[r²SCAN+rVV10] TlAlI4 [P21/c]: formation energy = -0.78 eV per atom
[r2SCAN meta-GGA] Au5MgBa12 [#71]: formation energy = -0.46 eV per atom
[r²SCAN+U+rVV10] Fe2LiRbCl8 [#12]: formation energy = -1.42 eV per atom
[r2SCAN meta-GGA] EuCd [Pm-3m]: formation energy = -0.40 eV per atom
[r2SCAN meta-GGA] Ag3Pd20P6 [#225]: formation energy = -0.45 eV per atom
[r²SCAN+rVV10] La6Ge2PS3 [C2/m]: formation energy = -1.89 eV per atom
[r2SCAN meta-GGA] Sn3Sc7N2 [#139]: formation energy = -1.21 eV per atom
[r2SCAN meta-GGA] Ir3Ni2Co3 [#12]: formation energy = 0.07 eV per atom
[r2SCAN meta-GGA] ZnEu2O2BrCl [#107]: formation energy = -2.42 eV per atom
[r2SCAN meta-GGA] LaRh6SiAs3 [P-6m2]: formation energy = -0.87 eV per atom
[r2SCAN meta-GGA] Co5FeGe3 [#193]: formation energy = 0.01 eV per atom
[r2SCAN meta-GGA] Pd14Te [P-1]: formation energy = -0.07 eV per atom